Q: What does hybrid DFT (HSE06) give for Si on N's site in wurtzite AlN [P63mc] (charge 0, spin 1/2, about C1 symmetry, nucleus: Al with 4 N at 1.87 to 1.90 Å, 4.84 Å from the atom with the most spin, mean of 2 alike) (remark: rough, as it's sensitive to the k-mesh; the isotropic part lacks core polarization)?
A: The isotropic ²⁷Al hyperfine coupling a is 5.12 MHz and the axial ²⁷Al hyperfine coupling b (A∥ = a + 2b) is 1.74 MHz.

Q: What does transition-state theory on ωB97M-V//r2SCAN+rVV10 give for the reaction C4H12NSi* + H2O → C4H13NOSi + H* at a full inhibitor layer of bis(dimethylamino)dimethylsilane (bound by SiMe2(NMe2)2 + H* → SiC4H12N* + C2H7N; 2.1 per nm²) on amorphous SiO2 with 4.1 OH per nm² (1.45 nm² cell, gas at 10 Pa) (remark: r2SCAN+rVV10 missed its lab check on layers' densities and losses; one patch of a glass that a learned potential made; the loss may only thin the layer; the slab has a lower form)?
A: The log10 of the net rate per site in s⁻¹, ignoring competing reactions (150 °C) is -12.5, the log10 of the net rate per site in s⁻¹, ignoring competing reactions (250 °C) is -10.2, the log10 of the net rate per site in s⁻¹, ignoring competing reactions (350 °C) is -8.6 and the log10 of the net rate per site in s⁻¹, ignoring competing reactions (450 °C) is -7.4.

Task: estimate the CCSD(T)//ωB97X-D3(BJ) result for the gas-phase dissociation IrBr(CO)3 → Ir(CO)3 + Br (remark: not checked against measurements).
Answer: bond dissociation energy at 0 K 3.54 eV

Q: What does r2SCAN+rVV10 give for the etch step *OH + *OH → *O + H2O(g) (H2O forming from OH and a neighbouring OH; once the site has reacted with 2 HF) on pristine α-Al2O3(0001) (surface unit cell of 1.37 nm²) (remark: not checked against measurements; a better way to the gas may need less; the initial surface may have a lower form)?
A: The overall barrier (largest rise from any state to a later one, desorption included) is 2.92 eV.

Task: estimate the ωB97M-V/SMD//B3LYP-D4 result for the Si(SiH3)3-H + H2SO5 reaction (aqueous Si-H oxidation, cluster model of Si) (one-step oxidation mechanism, with 3 additional explicit waters, etchant as a preformed complex at 1 M) (remark: this method missed its lab check).
Answer: Gibbs energy of the reactant complex relative to the separated reactants (25 °C) 36.9 kJ/mol and Gibbs energy of the product complex relative to the separated reactants (25 °C) -393.5 kJ/mol

Task: estimate the scalar-relativistic MP2 result for an isolated neutral Sr–Xe atom pair (ΔE = E_pair − ΣE_atom, lowest electronic state identified) (remark: not checked against measurements).
Answer: interaction energy (2.6 Å apart) 1.861 eV, interaction energy (2.8 Å apart) 1.071 eV, interaction energy (3 Å apart) 0.645 eV, interaction energy (3.25 Å apart) 0.361 eV, interaction energy (3.5 Å apart) 0.206 eV and interaction energy (3.75 Å apart) 0.111 eV

Q: What does DFT (r2SCAN) give for a Ga atom (with a share of the trapped electrons; neighbours O at 1.89, 1.91 and 1.95 Å; nearest metal Ga at 2.48 Å; 3.94 Å from the defect) at interstitial H (charge -1; as a hydroxyl; nearest metals Ga at 2.3 Å, Zn at 2.4 Å, Ga at 2.5 Å, Ga at 2.6 Å and Ga at 2.7 Å) in amorphous Ga-Zn oxide (Ga:Zn = 5:1) (remark: such values missed their lab check; a learned potential made the glass; metals trap two of the electrons, and in HSE06 such forms are almost never as stable as charge +1; includes a lasting rearrangement of the glass)?
A: The quadrupole coupling C_Q of ⁷¹Ga is -24.5 MHz and the field-gradient asymmetry η is 0.39.

Task: estimate the transition-state theory on optB88-vdW//r2SCAN+rVV10 result for the reaction C5H7O2* + H* → Hacac at a full inhibitor layer of acetylacetone (enol) (bound by Hacac + NH2* → C5H7O2* + NH3; 3.4 per nm²) on amorphous Si3N4 with 4.3 NH2 and 4.3 NH per nm² (1.16 nm² cell) (remark: r2SCAN+rVV10 missed its lab check on layers' densities and losses; a higher saddle may lie on the way; from a constrained structure, not a true saddle; its edge-sharing tetrahedra may be unusually reactive; one patch of a glass that a learned potential made; the loss may only thin the layer; the product isn't quite the equation's; the slab has a lower form; with estimated vibrations).
Answer: log10 of the net rate per site in s⁻¹, ignoring competing reactions (150 °C) -31.8, log10 of the net rate per site in s⁻¹, ignoring competing reactions (250 °C) -23.2, log10 of the net rate per site in s⁻¹, ignoring competing reactions (350 °C) -17.3 and log10 of the net rate per site in s⁻¹, ignoring competing reactions (450 °C) -13.0